Relaxed structures from a DFT study of an extra C atom in amorphous TiN

They can include metastable forms, forms that only their symmetry keeps from distorting, and reference structures, such as a clean host or a free molecule. Many lattices were held, and may come from another functional. Learned potentials proposed many of the starting structures, and made any amorphous part.

A cell of the glass with one added C atom (1 C, 60 N and 60 Ti atoms), relaxed in r2SCAN:
121
Lattice="11.0382 0.2259 -0.02 0.2262 10.638 0.0944 -0.0245 0.095 10.9159" pbc="T T T"
N 7.265 8.886 0.241
Ti 5.413 9.911 0.186
Ti 9.223 7.764 0.325
N 3.62 0.656 0.427
Ti 6.41 4.477 0.389
N 2.266 4.002 0.54
N 10.222 5.876 0.554
Ti 3.137 7.751 0.742
N 1.609 8.902 0.689
N 9.73 9.684 0.683
Ti 1.804 0.143 0.911
Ti 10.087 1.011 0.872
Ti 1.321 5.681 0.906
N 5.211 2.939 0.991
Ti 6.416 7.254 1.1
N 10.682 3.021 1.234
N 7.905 3.86 1.567
Ti 3.859 4.448 1.614
N 4.826 8.363 1.591
Ti 11.193 9.007 1.943
N 5.653 5.454 2.023
N 2.988 6.259 2.013
Ti 7.925 10.08 2.004
N 8.14 6.985 2.138
Ti 4.147 1.592 2.181
Ti 6.734 2.321 2.231
Ti 1.335 3.214 2.329
N 5.917 0.406 2.405
N 8.541 1.307 2.381
Ti 10.052 6.287 2.537
N 0.658 10.634 2.513
Ti 9.428 3.088 2.665
N 0.792 5.044 2.773
Ti 7.454 5.375 3.046
N 3.285 3.331 3.091
Ti 4.569 6.723 3.182
Ti 4.808 9.586 3.16
N 11.002 7.814 3.492
Ti 9.938 0.436 3.622
Ti 1.752 6.636 3.706
N 2.938 8.411 3.716
N 3.366 0.561 3.773
N 9.283 4.764 3.846
N 8.705 9.632 3.754
N 0.537 2.363 4.026
Ti 7.346 8.109 4.115
N 6.796 2.936 4.207
Ti 5.034 3.838 4.21
Ti 2.032 10.059 4.301
Ti 7.311 0.845 4.359
Ti 0.144 4.309 4.592
C 6.559 6.184 4.628
Ti 2.615 2.391 4.653
N 3.727 6.048 4.892
N 5.521 9.041 4.893
Ti 10.15 8.705 5.064
N 8.97 1.546 5.179
N 0.977 5.921 5.327
N 11.193 10.467 5.254
Ti 8.449 3.56 5.411
N 4.436 2.435 5.545
Ti 3.759 8.152 5.528
Ti 4.324 0.342 5.673
Ti 10.798 1.974 5.709
N 8.382 8.274 5.957
N 2.742 9.776 6.075
N 6.351 0.538 6.239
N 2.105 3.527 6.199
Ti 5.294 5.675 6.212
Ti 6.229 2.615 6.421
N 10.268 4.037 6.358
Ti 2.567 5.607 6.528
Ti 7.716 6.44 6.502
Ti 6.556 8.973 6.605
N 7.07 4.489 6.824
Ti 10.797 6.172 6.795
N 11.094 8.186 6.914
Ti 8.269 0.477 7.061
Ti 0.638 9.889 7.13
N 3.114 7.466 7.334
Ti 3.668 2.905 7.438
N 0.624 1.342 7.478
N 6.08 7.126 7.453
N 3.657 0.724 7.691
N 8.39 2.299 7.654
Ti 0.797 3.423 7.692
N 4.06 4.986 7.871
Ti 3.5 9.364 7.946
Ti 8.849 4.252 8.038
N 9.132 6.265 8.014
N 1.12 5.447 8.134
Ti 9.404 8.386 8.084
Ti 5.583 0.293 8.246
N 5.467 2.626 8.339
N 7.539 9.566 8.305
Ti 1.391 7.485 8.532
N 9.984 10.36 8.452
Ti 5.963 4.645 8.656
Ti 1.94 0.928 8.821
N 1.807 9.5 8.831
Ti 10.083 1.641 8.927
Ti 4.346 6.841 8.869
N 2.465 2.823 9.116
Ti 7.258 2.281 9.299
N 10.443 3.715 9.281
Ti 6.678 8.03 9.324
Ti 2.578 4.825 9.42
N 4.895 9.051 9.415
Ti 10.54 5.884 9.55
N 7.623 4.229 9.689
N 10.692 7.871 9.686
Ti 0.193 9.524 10.044
Ti 8.246 10.38 10.042
N 6.104 0.838 10.137
N 2.732 6.716 10.142
Ti 4.555 2.225 10.245
N 5.97 6.345 10.206
N 0.552 0.9 10.377
N 8.72 1.756 10.493
Ti 0.886 2.932 10.556
Ti 9.123 3.734 10.878

A cell of the glass after its guest was taken out (60 N and 60 Ti atoms), relaxed in r2SCAN:
120
Lattice="11.0382 0.2259 -0.02 0.2262 10.638 0.0944 -0.0245 0.095 10.9159" pbc="T T T"
Ti 5.402 9.913 0.179
Ti 9.214 7.759 0.326
N 7.258 8.899 0.281
N 3.614 0.677 0.403
Ti 6.412 4.519 0.417
N 2.253 4.017 0.52
N 10.168 5.857 0.555
Ti 3.118 7.762 0.69
N 1.609 8.92 0.679
N 9.729 9.684 0.682
Ti 1.799 0.153 0.915
Ti 10.075 1.02 0.872
N 5.226 2.951 0.949
Ti 1.286 5.684 0.909
N 10.679 3.022 1.227
Ti 6.421 7.274 1.211
N 7.91 3.928 1.594
Ti 3.841 4.452 1.587
N 4.772 8.38 1.585
Ti 11.185 9.013 1.934
N 2.939 6.266 1.986
Ti 7.907 10.088 1.979
Ti 4.166 1.598 2.159
Ti 6.742 2.331 2.211
N 5.603 5.417 2.164
N 8.112 6.981 2.244
Ti 1.327 3.216 2.319
N 5.922 0.407 2.374
N 8.556 1.339 2.384
N 0.654 10.631 2.509
Ti 9.991 6.277 2.559
Ti 9.433 3.118 2.663
N 0.756 5.039 2.766
N 3.263 3.319 3.058
Ti 7.405 5.291 3.112
Ti 4.449 6.759 3.113
Ti 4.852 9.585 3.155
N 10.932 7.828 3.504
Ti 9.94 0.456 3.621
N 3.375 0.54 3.735
Ti 1.65 6.671 3.664
N 2.892 8.391 3.722
N 8.662 9.678 3.786
N 9.275 4.781 3.902
N 0.516 2.33 4.017
Ti 7.395 8.172 4.074
N 6.835 3.01 4.17
Ti 5.012 3.745 4.165
Ti 2.034 10.053 4.303
Ti 7.312 0.861 4.369
Ti 2.595 2.369 4.63
Ti 0.183 4.297 4.601
N 3.859 6.059 4.889
N 5.546 8.917 4.874
Ti 10.116 8.718 5.082
N 8.957 1.548 5.197
N 1.02 5.928 5.315
N 11.191 10.466 5.253
Ti 8.473 3.601 5.402
N 4.445 2.388 5.52
Ti 3.752 8.122 5.512
Ti 4.326 0.341 5.669
Ti 10.789 1.961 5.714
N 8.334 8.173 5.915
N 2.763 9.797 6.061
N 6.344 0.512 6.228
N 2.12 3.523 6.167
Ti 5.362 5.579 6.159
N 10.29 4.022 6.361
Ti 6.238 2.633 6.466
Ti 2.612 5.618 6.519
Ti 6.526 8.874 6.618
N 7.13 4.498 6.746
Ti 7.818 6.407 6.689
Ti 10.832 6.173 6.785
N 11.081 8.188 6.916
Ti 8.249 0.465 7.064
Ti 0.597 9.892 7.147
N 3.065 7.478 7.296
Ti 3.683 2.875 7.399
N 0.623 1.339 7.479
N 6.146 6.983 7.562
N 3.676 0.733 7.696
N 8.379 2.29 7.669
Ti 0.823 3.414 7.681
N 4.107 5.013 7.792
Ti 3.484 9.375 7.921
N 9.193 6.238 8.05
Ti 8.888 4.209 8.059
N 1.149 5.443 8.122
Ti 9.423 8.386 8.133
Ti 5.594 0.247 8.238
N 7.534 9.531 8.298
N 5.47 2.688 8.353
Ti 1.408 7.486 8.534
N 9.967 10.366 8.48
Ti 6.003 4.846 8.659
Ti 1.943 0.929 8.822
Ti 4.351 6.928 8.79
N 1.797 9.506 8.825
Ti 10.073 1.649 8.938
N 2.48 2.828 9.107
Ti 7.232 2.297 9.307
N 10.464 3.709 9.286
Ti 2.62 4.831 9.388
Ti 6.704 8.009 9.395
N 4.898 9.035 9.4
Ti 10.559 5.875 9.552
N 7.614 4.227 9.693
N 10.709 7.867 9.705
Ti 0.196 9.526 10.048
Ti 8.249 10.377 10.034
N 6.085 0.834 10.112
N 2.757 6.719 10.094
Ti 4.524 2.256 10.206
N 5.996 6.36 10.306
N 0.547 0.903 10.379
N 8.699 1.773 10.502
Ti 0.89 2.931 10.551
Ti 9.131 3.781 10.89

A cell of the glass with one added C atom (1 C, 60 N and 60 Ti atoms), relaxed in r2SCAN:
121
Lattice="11.0382 0.2259 -0.02 0.2262 10.638 0.0944 -0.0245 0.095 10.9159" pbc="T T T"
Ti 9.213 7.77 0.297
N 7.244 8.899 0.267
Ti 5.397 9.935 0.282
Ti 6.384 4.515 0.379
N 3.609 0.682 0.461
N 2.226 4.016 0.531
N 10.21 5.869 0.52
Ti 3.183 7.82 0.642
N 1.624 8.914 0.681
N 9.727 9.677 0.691
Ti 1.789 0.159 0.91
Ti 10.068 0.998 0.881
Ti 1.313 5.737 0.877
N 5.185 2.973 0.979
Ti 6.389 7.266 1.143
N 10.65 3.015 1.234
N 7.888 3.878 1.558
Ti 3.822 4.492 1.601
N 4.795 8.441 1.698
N 2.944 6.339 1.958
Ti 11.211 9.009 1.956
Ti 7.938 10.025 2.022
N 8.119 7.001 2.113
Ti 4.142 1.612 2.229
Ti 6.721 2.338 2.22
N 5.592 5.451 2.187
Ti 1.324 3.221 2.318
N 5.939 0.406 2.44
N 8.517 1.278 2.372
Ti 10.052 6.276 2.477
N 0.647 10.656 2.508
Ti 9.428 3.05 2.699
N 0.822 5.056 2.749
Ti 7.439 5.316 2.985
N 3.256 3.355 3.072
Ti 4.479 6.875 3.1
Ti 4.951 9.61 3.314
N 10.888 7.785 3.485
Ti 9.895 0.398 3.616
Ti 1.651 6.668 3.642
N 9.41 4.784 3.659
N 2.686 8.47 3.746
N 8.725 9.596 3.767
N 3.443 0.614 3.86
N 0.481 2.351 4.044
Ti 4.988 3.836 4.13
Ti 7.57 7.94 4.123
N 6.846 3.046 4.226
Ti 7.214 0.83 4.323
Ti 1.992 10.183 4.272
Ti 0.192 4.328 4.573
Ti 2.602 2.463 4.683
C 5.557 8.113 4.68
N 7.48 6.022 4.817
N 3.839 5.913 4.862
Ti 10.176 8.705 5.123
N 8.863 1.436 5.205
N 11.162 10.478 5.241
Ti 8.37 4.197 5.289
N 1.057 5.953 5.327
Ti 3.596 8.18 5.496
N 4.481 2.62 5.626
Ti 10.618 2.004 5.7
Ti 5.622 6.223 5.703
Ti 4.193 0.47 5.784
N 8.409 8.411 6.09
N 2.654 9.879 6.112
N 6.25 0.478 6.21
N 2.081 3.569 6.208
N 10.21 4.082 6.301
Ti 6.322 2.621 6.419
Ti 2.676 5.61 6.492
Ti 6.453 8.957 6.503
Ti 7.892 6.533 6.75
N 7.025 4.554 6.836
Ti 10.819 6.175 6.761
N 11.118 8.215 6.926
Ti 8.193 0.414 7.046
Ti 0.716 9.92 7.071
N 3.077 7.481 7.312
N 0.555 1.365 7.438
Ti 3.669 2.93 7.493
N 6.119 7.069 7.562
N 8.342 2.25 7.687
Ti 0.75 3.426 7.659
N 3.633 0.762 7.764
Ti 8.833 4.188 8.027
N 3.998 4.973 7.975
Ti 3.479 9.385 7.955
N 1.116 5.457 8.118
N 9.212 6.248 8.105
Ti 9.417 8.445 8.13
Ti 5.562 0.285 8.268
N 5.463 2.668 8.344
N 7.459 9.581 8.313
Ti 5.968 4.777 8.511
Ti 1.386 7.5 8.534
N 9.938 10.368 8.474
Ti 1.876 0.947 8.81
Ti 4.312 6.867 8.805
N 1.791 9.521 8.841
Ti 10.011 1.642 8.918
N 2.405 2.84 9.12
Ti 7.204 2.301 9.313
N 10.414 3.713 9.272
Ti 6.608 8.07 9.344
Ti 2.52 4.833 9.431
Ti 10.561 5.872 9.537
N 4.821 9.032 9.483
N 7.554 4.25 9.67
N 10.705 7.88 9.693
Ti 0.184 9.54 10.042
N 6.065 0.847 10.145
N 2.709 6.707 10.115
Ti 8.218 10.391 10.065
Ti 4.513 2.213 10.268
N 5.91 6.387 10.305
N 0.515 0.918 10.377
N 8.678 1.764 10.503
Ti 0.831 2.945 10.546
Ti 9.079 3.74 10.878

A cell of the glass after its guest was taken out (60 N and 60 Ti atoms), relaxed in r2SCAN:
120
Lattice="11.0382 0.2259 -0.02 0.2262 10.638 0.0944 -0.0245 0.095 10.9159" pbc="T T T"
N 7.241 8.901 0.214
Ti 9.221 7.782 0.301
Ti 5.397 9.965 0.305
Ti 6.382 4.493 0.418
N 3.609 0.718 0.515
N 2.258 4.003 0.529
N 10.237 5.881 0.53
Ti 3.204 7.814 0.636
N 9.708 9.718 0.647
N 1.613 8.888 0.695
Ti 1.798 0.14 0.875
Ti 10.079 1.043 0.861
Ti 1.36 5.724 0.857
N 5.23 2.947 1.064
Ti 6.403 7.289 1.083
N 10.665 3.037 1.238
N 7.892 3.87 1.595
Ti 3.841 4.453 1.611
N 4.839 8.423 1.662
N 2.986 6.334 1.938
Ti 11.156 9.064 1.919
Ti 7.986 10.066 2.006
N 5.64 5.501 2.08
N 8.166 7.017 2.072
Ti 4.197 1.569 2.275
Ti 6.76 2.323 2.296
Ti 1.312 3.25 2.333
N 0.469 0.039 2.374
N 5.967 0.391 2.426
N 8.577 1.295 2.404
Ti 10.12 6.336 2.486
Ti 9.454 3.087 2.727
N 0.859 5.09 2.76
Ti 7.483 5.406 2.93
N 3.253 3.313 3.09
Ti 4.491 6.807 3.122
Ti 5.048 9.534 3.344
N 11.156 7.868 3.442
Ti 9.978 0.418 3.614
N 8.923 9.51 3.635
N 9.369 4.88 3.666
Ti 1.8 6.641 3.724
N 3.362 0.539 3.829
N 3.131 8.354 3.833
N 0.381 2.378 4.043
Ti 7.623 8.014 4.089
Ti 5.016 3.672 4.184
N 6.901 2.946 4.317
Ti 2.135 9.94 4.325
Ti 7.21 0.706 4.379
Ti 0.14 4.357 4.59
Ti 2.504 2.42 4.668
N 7.107 6.083 4.755
N 3.836 5.996 4.883
Ti 10.254 8.667 5.059
N 0.234 10.193 5.223
N 8.868 1.196 5.267
Ti 8.281 4.345 5.289
N 0.969 5.997 5.332
N 4.415 2.515 5.584
Ti 10.547 2.021 5.718
Ti 3.885 8.092 5.669
Ti 4.198 0.447 5.758
N 8.428 8.372 5.992
N 2.739 9.768 6.117
N 2.04 3.587 6.164
Ti 5.363 5.623 6.191
N 6.242 0.566 6.263
N 10.123 4.11 6.298
Ti 6.316 2.656 6.431
Ti 6.485 9.135 6.404
Ti 2.551 5.625 6.522
Ti 7.709 6.605 6.651
Ti 10.728 6.199 6.773
N 11.082 8.214 6.937
N 6.991 4.605 6.973
Ti 8.22 0.461 7.067
Ti 0.646 9.915 7.093
N 5.835 7.344 7.213
N 0.533 1.385 7.412
N 3.018 7.493 7.362
Ti 3.649 2.926 7.458
N 3.591 0.753 7.724
N 8.323 2.283 7.7
Ti 0.71 3.455 7.65
N 4.058 5 7.802
Ti 8.749 4.252 8.033
Ti 3.467 9.39 7.995
N 1.078 5.472 8.11
N 9.097 6.314 8.08
Ti 9.379 8.441 8.084
Ti 5.529 0.334 8.279
N 5.428 2.606 8.349
N 7.458 9.61 8.263
Ti 1.365 7.507 8.541
N 9.938 10.386 8.461
Ti 5.879 4.588 8.723
Ti 1.856 0.974 8.769
Ti 4.336 6.823 8.802
N 1.764 9.536 8.832
Ti 10.02 1.677 8.917
N 2.373 2.86 9.072
N 10.391 3.741 9.267
Ti 6.562 8.147 9.28
Ti 7.208 2.297 9.351
Ti 2.572 4.84 9.389
Ti 10.522 5.895 9.528
N 4.814 9.092 9.494
N 7.581 4.25 9.729
N 10.67 7.893 9.682
Ti 11.188 9.777 10.01
Ti 8.215 10.4 10.04
N 2.707 6.719 10.104
N 6.066 0.864 10.175
N 5.947 6.401 10.178
Ti 4.524 2.271 10.316
N 0.523 0.935 10.362
N 8.691 1.776 10.512
Ti 0.842 2.97 10.543
Ti 9.092 3.76 10.897

A cell of the glass after its guest was taken out (60 N and 60 Ti atoms), relaxed in r2SCAN:
120
Lattice="11.0382 0.2259 -0.02 0.2262 10.638 0.0944 -0.0245 0.095 10.9159" pbc="T T T"
N 7.242 8.893 0.178
Ti 9.207 7.767 0.331
Ti 5.388 10.001 0.301
Ti 6.357 4.509 0.385
N 3.583 0.697 0.451
N 2.2 4.066 0.574
N 10.171 5.894 0.56
N 9.679 9.742 0.627
Ti 3.153 7.801 0.743
N 1.562 8.883 0.749
Ti 1.77 0.153 0.912
Ti 10.051 1.075 0.866
Ti 1.266 5.745 0.925
N 5.156 2.982 1.038
Ti 6.375 7.303 1.054
N 10.639 3.053 1.246
N 7.852 3.907 1.58
N 4.823 8.431 1.645
Ti 3.812 4.489 1.662
Ti 11.093 9.095 1.942
Ti 7.942 10.14 1.946
N 5.609 5.544 1.975
N 2.955 6.328 2.033
N 8.091 6.966 2.087
Ti 4.103 1.599 2.244
Ti 6.672 2.356 2.265
N 0.414 0.061 2.396
N 5.916 0.418 2.379
N 8.534 1.378 2.417
Ti 1.28 3.28 2.358
Ti 10.021 6.393 2.622
Ti 9.379 3.176 2.683
N 0.708 5.099 2.787
Ti 7.404 5.367 3.021
N 3.199 3.338 3.119
Ti 4.591 6.788 3.229
Ti 4.987 9.574 3.295
N 11.187 7.912 3.476
Ti 9.95 0.484 3.632
N 8.907 9.591 3.623
Ti 1.788 6.67 3.729
N 3.335 0.536 3.832
Ti 7.593 8.092 3.877
N 3.158 8.321 3.876
N 0.447 2.439 4.049
N 9.131 4.83 3.995
Ti 7.217 0.768 4.298
N 6.72 2.982 4.26
Ti 4.892 3.77 4.261
Ti 2.117 9.924 4.364
N 6.669 6.361 4.547
Ti 11.076 4.619 4.595
Ti 2.521 2.401 4.688
N 3.94 5.909 4.958
Ti 10.192 8.667 5.034
N 8.921 1.433 5.21
N 11.234 10.481 5.242
N 1.117 5.891 5.334
Ti 8.401 3.378 5.457
N 4.374 2.46 5.604
Ti 10.77 1.981 5.721
Ti 3.881 8.087 5.724
Ti 4.213 0.395 5.774
Ti 8.347 6.243 5.835
N 8.388 8.247 5.901
Ti 5.626 5.843 6.139
N 2.73 9.745 6.149
N 6.272 0.523 6.237
N 2.096 3.511 6.259
Ti 6.198 2.579 6.433
N 10.248 4.053 6.383
Ti 6.599 9.039 6.447
Ti 2.677 5.586 6.556
N 7.098 4.601 6.79
Ti 10.917 6.258 6.784
N 11.124 8.224 6.928
Ti 8.241 0.521 7.042
Ti 0.683 9.895 7.11
N 5.679 7.469 7.229
N 2.995 7.461 7.397
N 0.607 1.361 7.486
Ti 3.646 2.928 7.501
N 8.35 2.365 7.605
N 3.624 0.721 7.749
Ti 0.757 3.461 7.713
N 4.083 4.977 7.887
N 9.179 6.298 7.864
Ti 8.816 4.303 8.022
Ti 9.344 8.378 7.992
Ti 3.47 9.361 8.026
N 1.156 5.441 8.181
N 7.498 9.561 8.216
Ti 5.558 0.304 8.29
N 5.457 2.62 8.345
N 9.943 10.377 8.427
Ti 5.939 4.627 8.647
Ti 1.382 7.484 8.605
Ti 4.319 6.808 8.826
Ti 1.899 0.95 8.856
Ti 10.051 1.675 8.92
N 1.777 9.528 8.881
N 2.454 2.837 9.169
Ti 7.244 2.309 9.294
N 10.416 3.754 9.293
Ti 6.549 8.143 9.268
Ti 2.574 4.846 9.488
Ti 10.511 5.91 9.541
N 4.856 9.138 9.484
N 7.602 4.278 9.682
N 10.624 7.896 9.679
Ti 11.158 9.768 10.009
Ti 8.223 10.396 9.995
N 5.963 6.393 10.109
N 6.1 0.881 10.167
N 2.732 6.752 10.164
Ti 4.549 2.251 10.284
N 0.506 0.929 10.388
N 8.696 1.801 10.487
Ti 0.848 2.966 10.582
Ti 9.093 3.793 10.888

A cell of the glass with one added C atom (1 C, 60 N and 60 Ti atoms), relaxed in r2SCAN:
121
Lattice="10.8722 -0.0837 -0.251 -0.084 10.8625 -0.0064 -0.2548 -0.0073 11.0238" pbc="T T T"
N 6.978 6.149 -0.105
N 0.911 8.505 0.091
Ti 5.544 4.787 0.311
Ti 7.38 10.538 0.409
N 0.013 0.639 0.48
N 5.714 0.506 0.627
N 9.355 4.416 0.632
Ti 10.366 9.435 0.632
Ti 4.248 1.861 0.732
Ti 10.206 2.526 0.652
N 3.588 3.846 0.7
N 8.384 1.592 0.937
N 1.457 5.839 0.977
Ti 2.755 9.199 0.991
Ti 5.388 7.698 1.14
N 5.97 3.037 1.336
N 9.42 7.656 1.266
N 2.744 0.436 1.376
Ti 1.824 3.958 1.462
Ti 8.129 6.15 1.617
Ti 7.841 3.416 1.86
N 4.868 5.903 1.967
Ti 0.326 6.981 2.103
Ti 0.958 0.626 2.309
N 4.363 9.168 2.329
N 6.918 7.671 2.422
N 1.929 8.043 2.364
Ti 2.983 6.321 2.507
N 10.161 10.123 2.507
Ti 6.137 1.238 2.584
Ti 4.54 3.916 2.629
N 7.388 10.396 2.649
Ti 8.981 0.837 2.749
N 0.497 2.597 2.669
Ti 8.582 8.748 2.818
Ti 3.73 0.094 3.122
N 4.143 2.036 3.134
N 2.674 4.45 3.297
N 8.052 5.072 3.277
Ti 10.068 3.864 3.375
N 7.634 2.226 3.526
Ti 5.938 9.171 3.459
Ti 6.172 6.181 3.627
N -0.104 5.757 3.651
Ti 2.277 2.577 3.905
N 1.831 10.709 3.974
Ti 2.441 8.631 4.155
N 5.547 0.244 4.412
N 5.49 4.358 4.362
N 3.146 6.788 4.516
N 8.71 8.105 4.598
Ti -0.014 10.056 4.614
Ti 7.406 3.843 4.747
Ti 9.142 6.209 4.755
C 0.7 8.205 4.847
N 9.387 0.463 4.893
Ti 7.405 0.835 5.047
N 5.964 7.778 4.981
Ti 3.634 4.872 5.138
Ti 1.132 6.226 5.078
Ti 4.921 2.384 5.244
N 9.585 3.468 5.199
N 1.452 2.038 5.579
Ti 10.483 1.907 5.825
Ti 2.347 0.181 5.944
Ti 4.317 7.582 5.907
N 3.467 9.332 5.996
N 6.915 2.4 6.172
N 7.972 5.364 6.159
N 2.01 4.854 6.323
N 10.573 6.276 6.318
Ti 7.423 8.281 6.295
Ti 5.05 10.534 6.434
N 0.451 10.443 6.609
N 3.967 1.284 6.666
N 7.172 10.339 6.718
N 4.374 4.011 6.802
Ti 0.238 8.318 6.804
Ti 9.277 10.395 6.803
Ti 2.54 2.915 6.935
Ti 8.486 3.664 7.175
N 9.32 8.431 7.303
N 9.43 1.512 7.643
Ti 0.546 4.928 7.606
Ti 8.965 6.407 7.615
Ti 7.447 1.339 7.828
N 4.113 7.246 7.79
Ti 3.319 5.49 7.907
N 6.933 7.63 8.186
Ti 3.218 8.942 8.202
Ti 5.301 3.621 8.432
N 9.734 4.413 8.498
N 1.269 8.401 8.516
N 4.897 10.217 8.463
Ti 1.094 10.608 8.464
Ti 3.683 1.005 8.635
N 1.833 1.875 8.689
Ti 6.857 9.616 8.725
N 7.223 3.267 8.834
Ti -0.018 2.646 8.904
N 1.642 5.466 9.186
Ti 10.309 8.354 9.196
N 4.63 5.14 9.424
Ti 5.373 7.094 9.384
Ti 9.5 0.391 9.602
N 7.354 0.56 9.602
N 9.364 6.626 9.603
N 4.629 2.339 9.764
N 2.636 10.452 9.801
Ti 2.607 3.57 9.854
Ti 8.084 4.77 9.98
N 8.801 9.473 10.12
Ti 1.863 7.187 10.247
Ti -0.05 5.066 10.413
Ti 4.566 9.946 10.395
Ti 6.6 2.145 10.548
Ti 7.97 7.694 10.504
N 3.613 8 10.554
N 6.17 8.78 10.635
Ti 1.512 1.088 10.702
N 0.731 3.187 10.76

A cell of the glass after its guest was taken out (60 N and 60 Ti atoms), relaxed in r2SCAN:
120
Lattice="10.8722 -0.0837 -0.251 -0.084 10.8625 -0.0064 -0.2548 -0.0073 11.0238" pbc="T T T"
N 6.944 6.192 -0.089
N 0.892 8.443 0.11
N 0.047 0.643 0.417
Ti 5.525 4.811 0.355
Ti 7.298 10.54 0.423
Ti 10.221 2.543 0.62
N 9.388 4.45 0.604
Ti 10.345 9.448 0.583
N 5.658 0.518 0.678
N 3.609 3.88 0.727
Ti 4.154 1.871 0.788
N 8.415 1.613 0.908
N 1.517 5.833 0.908
N 2.831 0.157 1.239
Ti 5.352 7.693 1.246
N 9.371 7.664 1.184
Ti 2.585 8.98 1.232
N 5.977 3.043 1.349
Ti 1.835 3.956 1.441
Ti 8.102 6.186 1.614
Ti 7.842 3.41 1.876
Ti 0.256 6.871 1.951
N 4.888 5.9 2.051
Ti 1 0.626 2.242
N 10.172 10.192 2.424
N 6.964 7.664 2.51
Ti 6.078 1.231 2.61
N 0.495 2.596 2.628
Ti 2.994 6.329 2.606
N 4.216 8.931 2.6
Ti 8.946 0.834 2.691
Ti 4.562 3.878 2.66
N 1.61 7.92 2.725
Ti 8.64 8.767 2.724
N 7.371 10.39 2.665
N 4.1 1.971 3.012
Ti 3.724 0.004 3.058
N 8.113 5.07 3.245
Ti 10.13 3.857 3.331
N 2.68 4.463 3.319
N 7.607 2.193 3.5
Ti 5.949 9.129 3.544
N -0.041 5.761 3.611
Ti 6.199 6.153 3.694
Ti 2.327 2.567 3.844
N 1.824 10.639 3.921
Ti 2.602 8.659 4.26
N 5.55 0.168 4.393
N 5.539 4.316 4.414
N 9.456 8.247 4.422
Ti -0.15 9.95 4.53
Ti 9.28 6.28 4.631
N 3.261 6.789 4.596
Ti 7.498 3.847 4.717
N 9.381 0.419 4.846
Ti 7.398 0.818 5.008
Ti 1.265 6.153 5.029
N 9.639 3.444 5.149
N 6.123 7.743 5.058
Ti 3.711 4.873 5.153
N 1.447 2.008 5.498
Ti 10.484 1.852 5.775
Ti 5.096 2.622 5.763
Ti 2.275 0.117 5.874
Ti 4.423 7.561 6.002
N 3.443 9.285 6.044
N 7.069 2.445 6.146
N 8.071 5.423 6.121
N 2.041 4.813 6.259
N -0.157 6.396 6.407
Ti 5.04 10.566 6.39
N 3.84 1.264 6.53
Ti 7.348 8.282 6.548
N 0.368 10.432 6.512
Ti 0.201 8.352 6.703
N 7.134 10.372 6.771
Ti 9.224 10.39 6.79
Ti 2.459 2.892 6.9
N 4.404 4.062 6.91
Ti 8.52 3.65 7.144
N 9.278 8.389 7.23
Ti 9.15 6.325 7.504
N 9.419 1.518 7.641
Ti 0.597 4.933 7.558
Ti 7.376 1.376 7.834
Ti 3.345 5.503 7.928
N 4.025 7.302 7.886
Ti 3.139 9.029 8.092
N 6.773 7.71 8.279
N 9.785 4.411 8.442
N 1.22 8.455 8.446
Ti 1.026 10.653 8.361
N 4.813 10.238 8.495
Ti 3.735 1.07 8.569
Ti 5.341 3.68 8.575
N 1.863 1.9 8.66
Ti 6.69 9.699 8.783
Ti 0.006 2.658 8.861
N 7.256 3.307 8.851
N 1.642 5.495 9.14
Ti 10.298 8.321 9.151
N 4.532 5.194 9.515
N 9.277 6.622 9.543
Ti 5.245 7.173 9.527
Ti 9.47 0.404 9.587
N 7.321 0.586 9.627
N 2.575 10.471 9.595
N 4.594 2.364 9.812
Ti 2.636 3.597 9.87
Ti 8.094 4.827 9.98
N 8.79 9.474 10.042
Ti -0.022 5.074 10.342
Ti 1.874 7.183 10.258
Ti 7.914 7.728 10.45
Ti 4.337 10.011 10.49
Ti 1.566 1.052 10.631
Ti 6.551 2.171 10.585
N 0.746 3.202 10.725
N 6.06 8.839 10.701
N 3.543 8.032 10.803
